r2SCAN meta-GGA predicts that an O atom (bonded to 2 In and 2 Zn; 3.47 Å from the defect) at an O vacancy (charge 0; the missing O was bonded to 1 Ga and 2 Zn; nearest metals Ga at 1.4 Å, Zn at 1.8 Å, Ga at 2.9 Å, Zn at 3.1 Å and Ga at 3.8 Å) in reduced-density amorphous InGaZnO4 (ρ = 5.53 g cm⁻³) (remark: not checked against measurements; a learned potential made the glass; with the core hole its sign may differ) has an initial-state O 1s binding energy relative to the average for oxygen in the defect-free film of 0.19 eV and a change in the atom's initial-state O 1s binding energy on introducing the defect of -0.32 eV.